Calculated properties

According to DFT (r2SCAN), Mn₅AgGe₄ (space group Cm, #8) has a volume of 15.5 Å³/atom.